Computed values

| compound | symmetry | case | functional | remark | result |
|---|---|---|---|---|---|
| β-Ga2O3 | C2/m | Ge on Ga's site next to N on O's site, charge +1, spin 1/2, on the Ga site with 4 O at a mean 1.84 Å and the O site with 3 Ga at a mean 1.87 Å, about C1 symmetry, nucleus: O with 3 Ga at 1.85 to 1.95 Å, 2.66 Å from the atom with the most spin | hybrid DFT (HSE06) | - | a_iso(¹⁷O) -22.0 MHz; ¹⁷O dipolar hyperfine coupling T (A∥ = a_iso + 2T) -11.1 MHz; ¹⁷O NQCC 5.25 MHz; EFG asymmetry parameter η 0.08; ∫(ρ↑ − ρ↓) dV over the atom's Voronoi cell 0.062 electrons; integrated s spin density inside the atomic PAW sphere 0.003 electrons |
| MgO | Fm-3m | Ni on Mg's site, charge +1, spin 1/2, about D4h symmetry, nucleus: O with 5 Mg at 2.09 to 2.11 Å and 1 Ni at 2.13 Å, 2.13 Å from the atom with the most spin, mean of 2 alike | hybrid DFT (HSE06) | - | a_iso(¹⁷O) -47.2 MHz; ¹⁷O dipolar hyperfine coupling T (A∥ = a_iso + 2T) -15.6 MHz; ¹⁷O NQCC -2.08 MHz; EFG asymmetry parameter η 0.00; ∫(ρ↑ − ρ↓) dV over the atom's Voronoi cell 0.085 electrons; integrated s spin density inside the atomic PAW sphere 0.006 electrons |
| baddeleyite (zirconium(IV) oxide) | - | Al-Ta pair (Al_Zr–Ta_Zr), charge +1, spin 1/2, about C1 symmetry, nucleus: O with 1 Al at 1.85 Å and 2 Zr at 2.05 to 2.17 Å, 2.67 Å from the atom with the most spin | PBEsol on HSE06 geometries | a lower, rearranged state exists | a_iso(¹⁷O) -6.76 MHz; ¹⁷O dipolar hyperfine coupling T (A∥ = a_iso + 2T) -13.7 MHz; ¹⁷O NQCC -0.98 MHz; ∫(ρ↑ − ρ↓) dV over the atom's Voronoi cell 0.088 electrons |
| wurtzite zinc monoxide | - | Ir dopant on a Zn site, charge +2, spin 1/2, about Cs symmetry, nucleus: O with 4 Zn at 1.94 to 1.98 Å, 5.05 Å from the atom with the most spin, mean of 2 alike | hybrid DFT (HSE06) | sensitive to the k-mesh; rough, as it's sensitive to the k-mesh | a_iso(¹⁷O) -2.72 MHz; ¹⁷O dipolar hyperfine coupling T (A∥ = a_iso + 2T) -0.88 MHz |
| monoclinic hafnium(IV) oxide | - | In-Cu pair (In_Hf–Cu_i), charge -1, spin 1/2, about C1 symmetry, nucleus: O with 1 Cu at 1.97 Å, 2 Hf at 2.07 to 2.12 Å and 1 In at 2.20 Å, 1.97 Å from the atom with the most spin | r2SCAN on HSE06 geometries | this charge is never the stable one; in a test radical the isotropic part was over 25% off the all-electron value | a_iso(¹⁷O) -37.3 MHz; ¹⁷O dipolar hyperfine coupling T (A∥ = a_iso + 2T) -13.4 MHz |
| sapphire (aluminum(III) oxide) | - | Ir dopant on an Al site, charge +3, spin 3/2, about C3 symmetry, nucleus: O with 1 Ir at 1.87 Å and 3 Al at 1.93 to 2.12 Å, 1.87 Å from the atom with the most spin, mean of 3 alike | r2SCAN on HSE06 geometries | in a test radical the isotropic part was over 25% off the all-electron value | a_iso(¹⁷O) -12.7 MHz; ¹⁷O dipolar hyperfine coupling T (A∥ = a_iso + 2T) 7.90 MHz |
| antiferrodistortive strontium titanium trioxide | - | Os dopant on a Ti site, charge +3, spin 1/2, about C1 symmetry, nucleus: O with 1 Os at 1.82 Å, 1 Ti at 2.22 Å and 2 Sr at 2.77 to 2.82 Å, 1.82 Å from the atom with the most spin | DD-PBE0 on HSE06 geometries | some of the distortion may be the host's own | a_iso(¹⁷O) 1.47 MHz; ¹⁷O dipolar hyperfine coupling T (A∥ = a_iso + 2T) -2.03 MHz; ¹⁷O NQCC -1.16 MHz; ∫(ρ↑ − ρ↓) dV over the atom's Voronoi cell -0.022 electrons |
| hafnium(IV) silicate | I41/amd | P-Ti pair (P_Si–Ti_Hf), charge -3, spin 1, about C1 symmetry, nucleus: O with 1 Si at 1.60 Å, 1 Ti at 2.10 Å and 1 Hf at 2.13 Å, 2.1 Å from the atom with the most spin | hybrid DFT (HSE06) | - | a_iso(¹⁷O) 5.29 MHz; ¹⁷O dipolar hyperfine coupling T (A∥ = a_iso + 2T) -0.18 MHz; ¹⁷O NQCC -2.75 MHz; EFG asymmetry parameter η 0.64; ∫(ρ↑ − ρ↓) dV over the atom's Voronoi cell 0.043 electrons; integrated s spin density inside the atomic PAW sphere -0.001 electrons |
| alpha-quartz GeO2 | P3121 | F on O's site next to F on O's site, charge +1, spin 1/2, about C1 symmetry, nucleus: O with 2 Ge at 1.73 to 1.74 Å, 1.73 Å from the atom with the most spin | PBEsol on HSE06 geometries | this charge is never the stable one | a_iso(¹⁷O) -136 MHz; ¹⁷O dipolar hyperfine coupling T (A∥ = a_iso + 2T) -10.1 MHz; ¹⁷O NQCC -8.83 MHz; ∫(ρ↑ − ρ↓) dV over the atom's Voronoi cell 0.070 electrons |
| zirconium(IV) silicate | I41/amd | Al dopant on a Si site, charge +1, spin 1, about C2 symmetry, nucleus: O with 1 Si at 1.63 Å and 2 Zr at 2.12 to 2.34 Å, 2.79 Å from the atom with the most spin, mean of 2 alike | DD-PBE0 on HSE06 geometries | a lower, rearranged state exists | a_iso(¹⁷O) -2.65 MHz; ¹⁷O dipolar hyperfine coupling T (A∥ = a_iso + 2T) -2.99 MHz; ¹⁷O NQCC 2.89 MHz; ∫(ρ↑ − ρ↓) dV over the atom's Voronoi cell 0.032 electrons |
| alpha-quartz SiO2 | P3221 | Hf on Si's site next to interstitial Li, charge 0, spin 1/2, about C2 symmetry, nucleus: O with 2 Si at 1.62 to 1.63 Å, 3.49 Å from the atom with the most spin, mean of 2 alike | DD-PBE0 on HSE06 geometries | this charge is never the stable one | a_iso(¹⁷O) -4.29 MHz; ¹⁷O dipolar hyperfine coupling T (A∥ = a_iso + 2T) -0.71 MHz; ¹⁷O NQCC -5.57 MHz; ∫(ρ↑ − ρ↓) dV over the atom's Voronoi cell 0.010 electrons |
| hexagonal lanthanum sesquioxide | - | N-N pair (N_O–N_O), charge +3, spin 1/2, on the O site with 4 La at a mean 2.39 Å and the O site with 4 La at a mean 2.39 Å, about Ci symmetry, nucleus: O with 4 La at 2.38 to 2.46 Å, 2.87 Å from the atom with the most spin, mean of 2 alike | PBEsol on HSE06 geometries | - | a_iso(¹⁷O) -2.64 MHz; ¹⁷O dipolar hyperfine coupling T (A∥ = a_iso + 2T) -2.24 MHz; ¹⁷O NQCC -0.57 MHz; ∫(ρ↑ − ρ↓) dV over the atom's Voronoi cell 0.016 electrons |
| rutile titanium(IV) oxide | P42/mnm | F-F pair (F_O–F_O), charge +1, spin 1/2, about C1 symmetry, nucleus: O with 3 Ti at 1.90 to 2.03 Å, 2.03 Å from the atom with the most spin | hybrid DFT (HSE06) | this charge is never the stable one | a_iso(¹⁷O) 5.59 MHz; ¹⁷O dipolar hyperfine coupling T (A∥ = a_iso + 2T) -2.18 MHz; ¹⁷O NQCC 1.37 MHz; EFG asymmetry parameter η 0.72; ∫(ρ↑ − ρ↓) dV over the atom's Voronoi cell 0.013 electrons; integrated s spin density inside the atomic PAW sphere -0.001 electrons |
| HfZrO4 | Pc | Ga on Hf's site next to Ti on Hf's site, polar orthorhombic phase, Hf and Zr in alternate (001) planes, charge 0, spin 1/2, about C1 symmetry, nucleus: O with 1 Hf at 2.10 Å, 1 O at 2.17 Å, 1 Ti at 2.17 Å and 1 Zr at 2.22 Å, 2.17 Å from the atom with the most spin | r2SCAN on HSE06 geometries | a lower, rearranged state exists; in a test radical the isotropic part was over 25% off the all-electron value | a_iso(¹⁷O) -93.6 MHz; ¹⁷O dipolar hyperfine coupling T (A∥ = a_iso + 2T) -73.4 MHz |
| cubic yttrium sesquioxide | - | N-Si pair (N_O–Si_Y), charge +3, spin 1/2, on the Y site with 6 O at a mean 2.28 Å, about C1 symmetry, nucleus: O with 1 N at 1.38 Å and 3 Y at 2.30 to 2.55 Å, 1.38 Å from the atom with the most spin | DD-PBE0 on HSE06 geometries | - | a_iso(¹⁷O) -20.3 MHz; ¹⁷O dipolar hyperfine coupling T (A∥ = a_iso + 2T) -35.4 MHz; ¹⁷O NQCC -11.9 MHz; ∫(ρ↑ − ρ↓) dV over the atom's Voronoi cell 0.192 electrons |